Calculated properties

Compound & Space group & System & Functional & Remark & Result \\
\hline
Si-I & - & Y_i defect, N↑ − N↓ equivalent to 2 μB at q = +1 and 3 μB at q = 0 & DD-r2SCAN & the spin is unsure; such values missed their lab check & vertical emission energy if radiative (electron capture at charge +1) 0.21 eV; vertical photoionization energy (electron release from charge 0) 0.32 eV; vertical emission energy if radiative (hole capture at charge 0) 0.82 eV; vertical photoionization energy (hole release from charge +1) 0.94 eV \\
monoclinic HfO2 & - & Br_O defect, at the O site with 3 Hf neighbors (average distance 2.08 Å), spin moment 0 μB in the +3 charge state and 1 μB in the +2 charge state & HISS & it has rearranged away from the named sites; a lower electronic state was found; one charge is never the lowest (negative U); such values missed their lab check & vertical emission energy if radiative (electron capture at charge +3) 1.65 eV \\
β-Si3N4 & P63/m & S_N defect, at the N site with 3 Si neighbors (average distance 1.73 Å), spin moment 1 μB in the 0 charge state and 0 μB in the -1 charge state & HISS & one charge is never the lowest (negative U); such values missed their lab check & vertical emission energy if radiative (electron capture at charge 0) 0.80 eV; vertical photoionization energy (electron release from charge -1) 3.63 eV; vertical emission energy if radiative (hole capture at charge -1) 3.00 eV; vertical photoionization energy (hole release from charge 0) 5.83 eV \\
alpha-quartz SiO2 & P3221 & Mg on Si's site next to interstitial H, net spin 1 μB at charge +2 and 0 μB at charge +1 & DD-r2SCAN & it has rearranged away from the named sites; the same atoms are lower as another defect; such values missed their lab check & vertical emission energy if radiative (electron capture at charge +2) 6.58 eV; vertical photoionization energy (electron release from charge +1) 10.03 eV; vertical emission energy if radiative (hole capture at charge +1) 0.55 eV; vertical photoionization energy (hole release from charge +2) 4.00 eV \\